| formula | system | functional | remark | result |
|---|---|---|---|---|
| amorphous In-Ga-O with In:Ga = 1:2 | O atom (bonded to 1 In and 2 Ga; 2.63 Å from the defect) at an O vacancy with one H 4.3 Å away (charge +1; as H on metal; the missing O was bonded to 1 In and 2 Ga; the metals nearest to the vacant site are Ga at 1.9 Å, In at 2.0 Å, Ga at 2.3 Å, In at 2.9 Å and Ga at 3.5 Å) | LAK on r²SCAN geometries | such values missed their lab check; a learned potential made the glass | ¹⁷O C_Q 6.23 MHz |
| amorphous In-Ga-Zn oxide (In:Ga:Zn = 1:4:1) | O atom (bonded to 1 In and 3 Ga; 2.36 Å from the defect) at an O vacancy (charge 0; the missing O was bonded to 1 In, 1 Ga and 2 Zn; nearest metals Zn at 1.7 Å, In at 1.7 Å, Zn at 1.8 Å, Ga at 2.4 Å and Ga at 3.6 Å) | HSE06 on r²SCAN geometries | such values missed their lab check; a learned potential made the glass | ¹⁷O C_Q 4.22 MHz |
| a-InGaZnO (In:Ga:Zn = 1:3:2) | O atom (bonded to 2 Ga and 2 Zn; 3.53 Å from the defect) at interstitial H (charge -1; as a hydroxyl; nearest metals Ga at 2.4 Å, Zn at 2.5 Å, In at 2.6 Å, Zn at 2.8 Å and Zn at 2.8 Å) | LAK on r²SCAN geometries | such values missed their lab check; a learned potential made the glass; metals trap two of the electrons, and in HSE06 such forms are almost never as stable as charge +1 | ¹⁷O C_Q 2.67 MHz |
| a-InGaZnO (In:Ga:Zn = 2:1:1) | O atom (bonded to 3 In and 1 Zn; 2.65 Å from the defect) at an O vacancy holding one H (charge -1; as H on metal; the missing O was bonded to 1 Ga and 2 Zn; nearest metals Zn at 1.6 Å, Ga at 1.6 Å, Zn at 2.6 Å, Zn at 2.7 Å and Zn at 3.4 Å) | HSE06 on r²SCAN geometries | such values missed their lab check; a learned potential made the glass; it may ionize in a larger cell; metals trap two of the electrons, and in HSE06 such forms are almost never as stable as charge +1 | ¹⁷O C_Q 4.08 MHz |
| a-InGaZnO (In:Ga:Zn = 2:3:1) | O atom (bonded to 2 In and 1 Ga; 2.85 Å from the defect) at an O vacancy (charge +2; the missing O was bonded to 2 In, 1 Ga and 1 Zn; nearest metals In at 2.3 Å, Zn at 2.3 Å, In at 2.9 Å, Ga at 2.9 Å and Ga at 3.4 Å) | r2SCAN meta-GGA | such values missed their lab check; a learned potential made the glass | ¹⁷O C_Q 5.10 MHz; electric field gradient asymmetry parameter 0.70 |
| a-InGaZnO (In:Ga:Zn = 1:1:2) | O atom (bonded to 2 Ga and 1 Zn; 2.79 Å from the defect) at an O vacancy holding one H (charge -1; as H on metal; the missing O was bonded to 2 Ga and 1 Zn; nearest metals Ga at 1.5 Å, Ga at 1.7 Å, Zn at 2.1 Å, Zn at 3.2 Å and Zn at 3.4 Å) | r2SCAN meta-GGA | such values missed their lab check; a learned potential made the glass; metals trap two of the electrons, and in HSE06 such forms are almost never as stable as charge +1 | ¹⁷O C_Q 5.04 MHz; electric field gradient asymmetry parameter 0.43 |
| amorphous In-Zn-O with In:Zn = 1:2 | O atom (bonded to 1 In and 3 Zn; 3.47 Å from the defect) at an O vacancy (charge +2; the missing O was bonded to 1 In and 3 Zn; nearest metals Zn at 1.8 Å, In at 2.5 Å, Zn at 2.5 Å, Zn at 2.6 Å and In at 3.3 Å) | HSE06 on r²SCAN geometries | such values missed their lab check; a learned potential made the glass; includes a lasting rearrangement of the glass | ¹⁷O C_Q 1.02 MHz |
| amorphous In-Ga-O with In:Ga = 1:5 | O atom (bonded to 3 Ga; 3.62 Å from the defect) at interstitial H (charge +1; as a hydroxyl; nearest metals Ga at 2.3 Å, Ga at 2.6 Å, Ga at 2.8 Å, Ga at 2.8 Å and Ga at 2.8 Å) | r2SCAN meta-GGA | such values missed their lab check; a learned potential made the glass | ¹⁷O C_Q 5.96 MHz; electric field gradient asymmetry parameter 0.10 |